DFT results

Formula & Space group & Case & Theory & Remark & Result \\
\hline
Ga$_{2}$AlN$_{3}$ & Pm, #6 & - & PET-OMat-S (machine-learned potential) & - & formation energy -0.82 eV per atom \\
MgZnSiO$_{4}$ & Imma, #74 & Sb on the Si site (SbSi), 1 in 4 & GGA-PBE & doubtful & net spin magnetic moment per cell 0.375 μ_B; largest single-site spin moment (m$_{max}$) 0.073 μ_B \\
Ba$_{2}$SnPbO$_{6}$ (100) & I4/m, #87 & 5.9 Å film & rVV10 & - & calculated band-gap energy 1.03 eV \\
CuSn3O4 & I4mm & sheet, 1 layer & rev-vdW-DF2 & doubtful & work function 4.91 eV \\
TiTaO$_{4}$ & P4/mmm, #123 & - & MACE-MPA-0 (machine-learned potential) & - & V/N 10.1 Å3/atom \\
ReAl$_{6}$ & Cmcm, #63 & Sn on the Al site (SnAl) (site 2 of 3), 1 in 24 & r²SCAN & doubtful: it includes the strain energy of another functional's geometry & energy of substitution 1.16 eV \\
fcc Rh (311) & - & 12.5 Å film & MEAM (force field) & - & specific surface energy 2.95 J/m² \\
rutile WO$_{2}$ (001) & P4$_{2}$/mnm, #136 & 9.3 Å film & LDA & - & electronic density of states near the Fermi level (within about 0.2 eV) 0.310 states/eV per atom \\
Sb$_{2}$Se$_{2}$Te & R$\bar{3}$m, #166 & 2D slab, 2 layers & PBE+D3(BJ) & - & electron band mass 0.10 m₀ \\
BC2As & Pmm2 & neutral C-on-B antisite, under +1% of biaxial strain in the (100) plane, 32-atom cell & PBE+D3(BJ) & - & electronic density of states near the Fermi level (within about 0.4 eV) 0.080 states/eV per atom \\
PdNiSi$_{2}$ (100) & Pmn2$_{1}$, #31 & 5.1 Å film & GGA-PBEsol & - & work function 4.59 eV \\
NbMoS$_{4}$ & Cm, #8 & 2D slab, 2 layers & LDA & - & work function 6.31 eV \\
cubic TiH$_{2}$ (110) & - & 9.3 Å film & GGA-PBEsol & - & specific surface energy 1.93 J/m² \\
Hf$_{5}$TiN$_{6}$ & P$\bar{3}$m1, #164 & Ta on the Hf site (TaHf) (site 2 of 3), 1 in 20 & PET-OMat-S (machine-learned potential) & - & energy of substitution 1.67 eV \\
CdZnTe2 & R3m & (11-20) surface, 8.9 Å film & GGA-PBEsol & - & CBM depth below vacuum 3.64 eV \\
Zr3HfO8 & Pmm2 & Nb substituting for Zr (site 1 of 2), 1 in 6 & GGA-PBEsol & doubtful & largest single-site spin moment (m$_{max}$) 0.716 μ_B \\
InGaN2 & P3m1 & neutral In vacancy, 36-atom cell & GGA-PBEsol & - & average outward breathing displacement of the defect's nearest neighbours 0.059 Å; maximum atomic displacement in the host lattice 0.196 Å \\
AlInGaPSb$_{2}$ (110) & C222$_{1}$, #20 & 17.2 Å film & GGA-PBEsol & - & ionization potential (IP) 4.49 eV \\
SiNb$_{2}$N$_{3}$ (10$\bar{1}$0) & P$\bar{3}$m1, #164 & 5.0 Å film & PET-OMAD-S (machine-learned potential) & - & specific surface energy 1.94 J/m² \\
LiZrSiP (100) & P4/nmm, #129 & 3.5 Å film & LDA & - & CBM depth below vacuum 3.59 eV \\
TiNbAl$_{6}$ & C2/m, #12 & neutral vacant Al site (VAl) (next to 8 Al, 1 Nb and 3 Ti), 24-atom cell & GGA-PBEsol & - & electronic density of states near the Fermi level (within about 0.4 eV) 0.494 states/eV per atom \\
ordered In$_{0.5}$Ga$_{0.5}$Te & P$\bar{6}$m2, #187 & Hg on the In site (HgIn), 1 in 8 & PBE+D3(BJ) & - & a-axis length 4.198 Å; cell parameter along the c axis 16.57 Å; average nearest-neighbor distance at the 4-coordinate dopant site 2.820 Å; volumetric strain based on volume per atom -1.407 % \\
GaS & - & 2D slab & HSE03 & - & CBM depth below vacuum 3.50 eV \\
ordered Na$_{0.5}$Li$_{0.5}$TaO$_{3}$ & R3, #146 & - & GGA-PBE & - & calculated band-gap energy 4.53 eV \\